DFT results

[NEVPT2] SnPOF7 [Pbca], ion: Cr3+, site: Sn: ⁴A2→⁴T2 transition energy of Cr³⁺ = 1.76 eV, Cr³⁺ ⁴T1(F) band energy = 2.72 eV